First-principles data

Within r2SCAN, Si51Se (space group R3) is found to have a heat of formation of 0.03 eV per atom.
Within HSE06+D3, CsKMg(CO3)2 (space group No. 166) is found to have a heat of formation of -2.01 eV per atom.
Within r2SCAN+rVV10, SrBNCl2 (space group P3m1) is found to have a heat of formation of -2.27 eV per atom.
Within r2SCAN, LaRhSb (space group No. 216) is found to have a heat of formation of -0.97 eV per atom.
Within r2SCAN+rVV10, Ag2ZrCl6 (space group P-31m) is found to have a heat of formation of -1.49 eV per atom.
ScTiRu2 (space group No. 225) was studied in r2SCAN+rVV10, where its heat of formation equals -0.70 eV per atom.
Zn3(AsO4)2 (space group P-3) was studied in r2SCAN, where its heat of formation equals -1.49 eV per atom.
Within r2SCAN+rVV10, Ti3As2S6 (space group No. 166) is found to have a heat of formation of -1.23 eV per atom.
Within r2SCAN, MgF2 (space group No. 162) is found to have a heat of formation of -3.79 eV per atom. Experiment gives MgF2 (sellaite, P42/mnm) a formation enthalpy of -1124.2 kJ/mol, or -3.8839 eV/atom (298.15 K).
Within r2SCAN+rVV10, BaAl2ThN4 (space group No. 4) is found to have a heat of formation of -1.45 eV per atom.
RhInGe (space group No. 129) (spin polarisation off) was studied in r2SCAN+rVV10, where its heat of formation equals -0.35 eV per atom.
Within r2SCAN, CaYGeBr (space group P3m1) is found to have a heat of formation of -1.19 eV per atom.
KCdZrF7 (space group Cmcm) was studied in r2SCAN, where its heat of formation equals -3.42 eV per atom.
Within HSE06, Ba3PbNd8Pd4O20 (space group No. 30) is found to have a heat of formation of -2.59 eV per atom.
CsNa2BO3 (space group No. 59) was studied in r2SCAN, where its heat of formation equals -2.13 eV per atom.
Within r2SCAN+rVV10, K3Ir4Sn4 (space group I-43m) is found to have a heat of formation of -0.18 eV per atom.